First-principles data

crystal & space group & system & functional & remark & result \\
\hline
Mo2STe3 & C2/m & sheet, 1 layer & HLE17 & - & calculated minimum direct band gap 1.070 eV \\
tetragonal SrPtGe3 & I4mm & (100) facet, 4.5 Å thick & PET-OMat-S (machine-learned potential) & - & surface formation energy 0.64 J/m^2 \\
monoclinic Hf2Zr3Se4Te6 & Cm & 2D slab, 2-layer-thick film & rev-vdW-DF2 & - & WF 5.02 eV \\
tetragonal BaSr4Ca & P4/mmm & (101) facet, 13.3 Å thick & r2SCAN meta-GGA & - & surface formation energy 0.42 J/m^2 \\
monoclinic zirconium triselenide & P21/m & Co atom occupying a Se lattice site (CoSe) (site 2 of 3), 1 out of 24 & r2SCAN+rVV10 & doubtful & energy of substitution 1.16 eV \\
tungstenite (tungsten(IV) sulfide) & P63/mmc & 2D slab, number of layers: 1 & r2SCAN+D3(BJ) & doubtful & direction-averaged hole mass mh (harmonic mean) 0.395 m0 \\
V5Pd7 & C2/m & (100) surface, 8.1 Å film & DFT (PBEsol) & - & surface formation energy 2.44 J/m^2 \\
rhombohedral Zr3C2 & R-3m & (11-20) facet, 8.3 Å thick & DFT-LDA & doubtful: it includes the strain energy of another functional's geometry & surface formation energy 2.88 J/m^2 \\
RuCoAl & F-43m & neutral Al-on-Co antisite, 24-atom cell & r2SCAN+rVV10 & - & near-Fermi-level density of states (DOS, window half-width ≈ 0.4 eV) 0.596 states/eV per atom; near-EF spin polarization -36.03 %; net magnetic moment of the simulation cell (spin only) 18.89 Bohr magnetons; largest local spin magnetic moment μ_spin 2.052 Bohr magnetons \\
Ba3GeO & I4/mcm & - & r2SCAN meta-GGA & - & enthalpy of formation -1.53 eV per atom \\
W2Ir3Zn & P4/mmm & Li substituting for Zn, 1 in 4 & r2SCAN+SOC & doubtful: it includes the strain energy of another functional's geometry & energy of substitution 0.27 eV \\
triclinic Ga8Te3Se4S & P1 & As atom occupying a Se lattice site (AsSe) (site 3 of 4), 1 out of 8 & DFT-LDA & doubtful: it includes the strain energy of another functional's geometry & energy of substitution 1.25 eV \\
Sc3CAs & Cmcm & neutral As interstitial, 30-atom cell & HISS & - & near-Fermi-level density of states (DOS, window half-width ≈ 0.4 eV) 0.431 states/eV per atom \\
tetragonal MgIn12Sn3 & P4/mmm & neutral Mg-on-In antisite defect (MgIn) (site 4 of 5), 32-site supercell & r2SCAN+rVV10 & - & near-Fermi-level density of states (DOS, window half-width ≈ 0.4 eV) 0.422 states/eV per atom \\
hexagonal rubidium nickel tribromide & P63/mmc & (10-10) facet, 12.5 Å thick & HSE06 hybrid DFT & not the ground state & E_vac − E_VBM 6.20 eV \\
trigonal ScTa11Nb20C16 & P3m1 & - & HISS & - & near-Fermi-level density of states (DOS, window half-width ≈ 0.4 eV) 0.215 states/eV per atom \\